crystal; space group; case; method; remark; γ_surf [J/m^2]
chalcopyrite lithium selenoindate(110); I4̄2d; -; r2SCAN; -; 0.46
zinc beryllium sulfide ZnBeS₂; R3m; (011̄8) surface; r²SCAN+rVV10; -; 0.71
manganese gallium oxide MnGa₄O₈; C2/m; (201̄) surface; r2SCAN; -; 0.88
TbCuAsH(112); P4/nmm; -; r2SCAN; -; 1.01
Fe-Pd compound Fe₂Pd₅; C2/c; (113̄) surface; r2SCAN; -; 1.67
Zr-Ti-Co compound ZrTiCo; Pnma; (013) surface, NM calculation; r2SCAN; -; 2.16
Ba2OTe; P4/nmm; (001) surface; r²SCAN+rVV10; -; 0.30
gallium aluminum phosphide GaAl₂P₃; Imm2; (132) surface; r2SCAN; -; 1.00
Ba2AuTaO6; P21/m; (010) surface; r2SCAN; may be polar; 1.27
lanthanum palladium hydride La₂Pd₆H; Fm3̄m; (331) surface; r2SCAN; -; 1.20
Mn-Fe-Al compound Mn₂FeAl₃; C2/m; (010) surface; r2SCAN; -; 1.81
Ag₆SiO₄(SO₄); I4₁/amd; (101) surface; r2SCAN; -; 0.49
Sc3As2Te; I4/mmm; (110) surface; r2SCAN; -; 0.51
erbium manganese silicide ErMn₂Si₂; I4/mmm; (112) surface; r2SCAN; -; 1.82
palladium telluride Pd₆Te; R3̄m; (101̄7) surface; r2SCAN; -; 1.18
calcium gold phosphide CaAuP; P6₃/mmc; (101̄3) surface; PBEsol; -; 0.89
Sc₄SbTe₃(100); I4/mmm; -; r²SCAN+rVV10; -; 0.61
Li2CdGeO4; Pmn21; (010) surface; r2SCAN; -; 0.53
Sc-Ru-Ga compound ScRu₄Ga₃; Pmmm; (010) surface; r2SCAN; -; 2.00
uranium zirconium carbide UZr₅C₆; C2/m; (131) surface; r2SCAN; -; 1.64
Bi₄GeSe₇(101̄2); P3̄m1; -; r²SCAN+rVV10; -; 0.48
Nb8Fe; Fmmm; (111) surface; r²SCAN+rVV10; -; 2.77
Zn₂Sn₂AsP₃(201̄); C2; -; r2SCAN; -; 0.78
Hf3ZnN; Cmcm; (130) surface; r2SCAN; -; 1.95
calcium lanthanum sulphide(100); I4̄2d; -; r²SCAN+rVV10; -; 0.85
Y4PdZn; F-43m; (511) surface; r2SCAN; -; 1.16
Pb₂TeO₅(101̄); C2/c; -; r2SCAN; -; 0.46
AgGa(SO₄)₂(101); C2/m; -; r2SCAN; -; 0.39
Fe₆SiB₂(0001); P6̄2m; -; r2SCAN; -; 2.14
Fe₂AlB₂ MAB phase(111); -; -; r2SCAN; -; 2.32
Sr5Ta4O15; P-3m1; (01-13) surface; r2SCAN; -; 1.04
K₂Zn₃SiAs₄(001); Ibam; -; r2SCAN; -; 0.27